First-principles data

HSE06 hybrid DFT gives the B–vacancy complex (BC–VSi) in 3C-SiC (F-43m) (remark: B_C–v_Si(+1) can rearrange into a lower defect; B_C–v_Si(0) can rearrange into a lower defect) a trap level E_t − E_v (+1/0) of 0.11 eV and a trap depth E_c − E_t (+1/0) of 2.11 eV. r2SCAN+rVV10 predicts that the bismuth gold telluride BiAuTe2 (Pnma) has a mean atomic volume of 32.5 Å³/atom.